Calculated properties

LDA run on GeSnSrZn2 (space group I4mm), cell parameters taken from SrZn2GaGe finished: DOS near E_F (about ±0.2 eV) = 0.340 states/eV per atom
PBEsol run on BaPPd (space group P6_3/mmc) finished: DOS near E_F (about ±0.2 eV) = 0.635 states/eV per atom, G_Hill = 30.24 GPa, Young's modulus (Voigt–Reuss–Hill average) = 80.13 GPa, elastic stiffness c11 = 133.8 GPa, elastic stiffness c12 = 82.24 GPa, elastic stiffness c13 = 40.64 GPa
optPBE-vdW run on AsAuCa (space group P-6m2), +3% uniaxial strain parallel to [1-100] finished: DOS near E_F (about ±0.2 eV) = 0.256 states/eV per atom, mean Fermi speed = 3.890 10⁵ m/s, strain energy = 4.083 meV per atom, uniaxial tensile stress (negative in compression) = 1.763 GPa
r²SCAN+SOC run on CaZr2Ag2 (space group I4/mmm), on the lattice of CaZr2Pt2 finished: DOS near E_F (about ±0.2 eV) = 1.318 states/eV per atom